trigonal Mo5 P7 Ta1 W1 (P3m1) by PBEsol => density of states within about 0.4 eV of the Fermi level 0.394 states/eV per atom
trigonal iridium ditelluride (P-3m1) by PBE+D3(BJ) (remark: doubtful) => density of states within about 0.4 eV of the Fermi level 0.531 states/eV per atom
trigonal N3 Ti1 Zr2 (P-3m1), F substituting for N (next to 3 Ti and 3 Zr), 16.7% F-doped by PBE => density of states within about 0.4 eV of the Fermi level 0.447 states/eV per atom
1T-titanium diselenide, Al substituting for Ti, site fraction 1/9 by optB88-vdW => density of states within about 0.4 eV of the Fermi level 0.273 states/eV per atom